DFT results

HSE06 run on ZnMnCr4Te8 (F-43m, No. 216) finished: electronic dielectric constant = 11.5, index of refraction = 3.38, refractive index anisotropy (Δn) = 0.000, reflectance in the transparent region below the gap = 0.296, optical polarizability = 68.8 Å³ per formula unit
r²SCAN+U run on CaY3Mn4O12 (Pm, No. 6), at 300 K finished: cutoff frequency for 50% of the phonon heat transport in 100 nm grains = 89 cm^-1, cutoff frequency for 90% of the phonon heat transport in 100 nm grains = 326 cm^-1
r2SCAN run on ordered Mg0.75Zn0.25O (Cm, No. 8) finished: bandgap temperature coefficient dE_g/dT at 300 K = -0.63 meV/K, zero-point motion correction to the bandgap = -462 meV, total bandgap shift (zero-point + thermal) at 300 K = -566 meV, thermal shift of the energy gap on going from 0 to 300 K = -104 meV, average electronic contribution to the dielectric constant = 3.10
r2SCAN run on AuInS2 (R-3m, No. 166) finished: r.m.s. amplitude of thermal vibration of Au along the c-axis at T = 298 K = 0.087 angstrom, root mean square atomic displacement (Au, ⊥ c, 298 K) = 0.160 angstrom, r.m.s. amplitude of thermal vibration of In along the c-axis at T = 298 K = 0.125 angstrom, root mean square atomic displacement (In, ⊥ c, 298 K) = 0.112 angstrom, r.m.s. amplitude of thermal vibration of S along the c-axis at T = 298 K = 0.087 angstrom, root mean square atomic displacement (S, ⊥ c, 298 K) = 0.117 angstrom